Q: What does DFT-r2SCAN give for Y5Ir2Zn [#140]?
A: The PDOS(EF) of yttrium 4d orbitals per eV per atom of Y is 0.79, the PDOS(EF) of iridium 5d orbitals per eV per atom of Ir is 0.22 and the PDOS(EF) of zinc 3d orbitals per eV per atom of Zn is 0.009.

Q: What does DFT-r2SCAN give for Ba5Rh2Zn5 [C2/m]?
A: The PDOS(EF) of barium 5d orbitals per eV per atom of Ba is 0.75, the PDOS(EF) of rhodium 4d orbitals per eV per atom of Rh is 0.32 and the PDOS(EF) of zinc 3d orbitals per eV per atom of Zn is 0.006.

Task: estimate the r2SCAN+rVV10 result for Rb3Y2ThS6 [#12].
Answer: PDOS(EF) of yttrium 4d orbitals per eV per atom of Y 0.95, PDOS(EF) of thorium 6d orbitals per eV per atom of Th 1.03, PDOS(EF) of thorium 5f orbitals per eV per atom of Th 0.26 and PDOS(EF) of sulfur 3p orbitals per eV per atom of S 0.065

Q: What does DFT-r2SCAN give for BaPtZn2Sn [#107]?
A: The PDOS(EF) of barium 5d orbitals per eV per atom of Ba is 0.61, the PDOS(EF) of platinum 5d orbitals per eV per atom of Pt is 0.21, the PDOS(EF) of zinc 3d orbitals per eV per atom of Zn is 0.009, the PDOS(EF) of tin 5s orbitals per eV per atom of Sn is 0.035 and the PDOS(EF) of tin 5p orbitals per eV per atom of Sn is 0.59.

Task: estimate the DFT-r2SCAN result for Ag5As [#65].
Answer: PDOS(EF) of silver 4d orbitals per eV per atom of Ag 0.050, PDOS(EF) of arsenic 4s orbitals per eV per atom of As 0.025 and PDOS(EF) of arsenic 4p orbitals per eV per atom of As 0.63

Task: estimate the DFT-r2SCAN result for Sc3InN2 [P63/mmc].
Answer: PDOS(EF) of scandium 3d orbitals per eV per atom of Sc 0.54, PDOS(EF) of indium 5s orbitals per eV per atom of In 0.046, PDOS(EF) of indium 5p orbitals per eV per atom of In 0.27 and PDOS(EF) of nitrogen 2p orbitals per eV per atom of N 0.025

Task: estimate the DFT-r2SCAN result for LaV2Ge2 [I4/mmm].
Answer: PDOS(EF) of lanthanum 5d orbitals per eV per atom of La 0.76, PDOS(EF) of lanthanum 4f orbitals per eV per atom of La 0.043, PDOS(EF) of vanadium 3d orbitals per eV per atom of V 0.95, PDOS(EF) of germanium 4s orbitals per eV per atom of Ge 0.005 and PDOS(EF) of germanium 4p orbitals per eV per atom of Ge 0.090

Task: estimate the r2SCAN+rVV10 result for Ba2Pt3AgBi4 [P-4m2].
Answer: PDOS(EF) of barium 5d orbitals per eV per atom of Ba 0.34, PDOS(EF) of platinum 5d orbitals per eV per atom of Pt 0.32, PDOS(EF) of silver 4d orbitals per eV per atom of Ag 0.061, PDOS(EF) of bismuth 6s orbitals per eV per atom of Bi 0.043 and PDOS(EF) of bismuth 6p orbitals per eV per atom of Bi 0.48

Q: What does DFT-r2SCAN give for Ho2NiAs2 [#194]?
A: The PDOS(EF) of holmium 5d orbitals per eV per atom of Ho is 0.32, the PDOS(EF) of nickel 3d orbitals per eV per atom of Ni is 0.24, the PDOS(EF) of arsenic 4s orbitals per eV per atom of As is 0.001 and the PDOS(EF) of arsenic 4p orbitals per eV per atom of As is 0.070.

Task: estimate the DFT-r2SCAN result for Fe14IrGe [#65].
Answer: PDOS(EF) of iron 3d orbitals per eV per atom of Fe 0.52, PDOS(EF) of iridium 5d orbitals per eV per atom of Ir 0.37, PDOS(EF) of germanium 4s orbitals per eV per atom of Ge 0.068 and PDOS(EF) of germanium 4p orbitals per eV per atom of Ge 0.20

Task: estimate the DFT-r2SCAN result for SrMgAg2 [#194].
Answer: PDOS(EF) of strontium 4d orbitals per eV per atom of Sr 0.62 and PDOS(EF) of silver 4d orbitals per eV per atom of Ag 0.027

Task: estimate the DFT-r2SCAN result for LaIrO5 [#2].
Answer: PDOS(EF) of lanthanum 5d orbitals per eV per atom of La 0.035, PDOS(EF) of lanthanum 4f orbitals per eV per atom of La 0.008, PDOS(EF) of iridium 5d orbitals per eV per atom of Ir 0.39 and PDOS(EF) of oxygen 2p orbitals per eV per atom of O 0.12